{"formula": "cubic Zn8Cu5", "sg": "I-43m", "xc": "r2SCAN", "width of the hyperbolic range of photon energy [eV]": 0.00, "chroma C*": 4, "lightness L*": 85, "redness a*": 4, "yellowness b*": 0.0, "least plasma energy over polarisations [eV]": 6.11}
{"formula": "orthorhombic Ag2Mg2Li(100) surface", "sg": "Cmcm", "xc": "r2SCAN", "work function [eV]": 3.9}